When an ultrathin sheet of Bi2GeTe4 (R-3m) (1 layer) is calculated with DFT-LDA, the calculated smallest direct gap is 1.154 eV. In the lab, bulk Bi2GeTe4 (R-3m) shows an optical gap of 0.23 eV (298 K).

We ran DFT (PBE) on ordered Hf0.5Ti0.5Si (11-20) (R-3m) (7.6 Å film) and found that its work function is 4.3 eV.

We ran PET-MAD-S 1.6+D3(BJ) (machine-learned potential) on an ultrathin sheet of ordered Mo0.75W0.25Se2 (remark: doubtful: the cell and its end members may not have kept one structure) and found that its energy of mixing from MoSe2 and WSe2 as such sheets is -0.675 meV/atom.

We ran revTPSS on ordered SrCaSn0.25Ge0.75 (Pm) and found that its calculated band gap is 0.4 eV.

When the point defect Ga_Ge in ordered Ge0.25Si0.75O2 (Immm) (1 in 4) is calculated with DFT (PBEsol), the lattice constant a is 5.474 Å, the lattice constant b is 5.987 Å, the lattice constant c is 6.063 Å, the mean distance from the doped site to its 6 nearest neighbours is 1.917 Å and the change in volume per atom is 0.525 %.

When CuScTe2 (11-20) (P3m1) (8.5 Å film) is calculated with DFT (PBE), the ionization potential is 4.9 eV.

We ran DFT (PBEsol) on AlB3GaN2P3 (Cm) (remark: doubtful: the cell and its end members may not have kept one structure) and found that its energy of mixing from Al2B3N2P3 and Ga2B3N2P3 in the Cm structure is 32.52 meV/atom.

We ran PBE+D3(BJ) on an ultrathin sheet of BiSbSeTe2 (P2_1/m) (2 layers) and found that its mean distance to the nearest neighbour is 2.897 Å, its height between the outermost atoms is 17.48 Å and its mean spacing of the layers is 9.909 Å.